Calculated properties

Within r2SCAN+rVV10, ZrO₂ with the monoclinic P21/c structure, Gd acceptors on 6.25% of the cation sublattice, O-site vacancies (1.56%) providing charge compensation (lattice-matched to the polar phase's (111) plane under +3% biaxial strain, own minimum-energy orientation, cation disorder from a single Zr₃₀Gd₂O₆₃ SQS) is found to have a CN_eff(Gd) of 6.8, an average length of bonds to Gd of 2.302 Å, a CN_eff(Zr) of 6.6, an average length of bonds to Zr of 2.141 Å, a CN_eff(O) of 3.3 and an average length of bonds to O of 2.145 Å. antipolar orthorhombic (Pbca) Hf₀.₅Zr₀.₅O₂ doped with 6.25 cat.% Gd, charge-compensated by oxygen vacancies on 1.56% of the O sites (lattice-matched to the polar phase's (001) plane under +3% biaxial strain, own minimum-energy orientation, cation disorder from a single Hf₁₅Zr₁₅Gd₂O₆₃ SQS) was studied in r2SCAN+rVV10, where its CN_eff(Gd) equals 6.4, its average length of bonds to Gd equals 2.313 Å, its CN_eff(Hf) equals 6.7, its average length of bonds to Hf equals 2.152 Å, its CN_eff(Zr) equals 6.6 and its average length of bonds to Zr equals 2.164 Å.